DFT results

With hybrid DFT (HSE06), we obtain for Y3As2Bi (P-3m1) a calculated bandgap of 0.00 eV.
Calculations on tetragonal La$_2$Ni$_2$Ag (P4/mbm, tetragonal) with HISS yield a DOS within ~0.2 eV of E$_F$ of 0.525 states/eV per atom.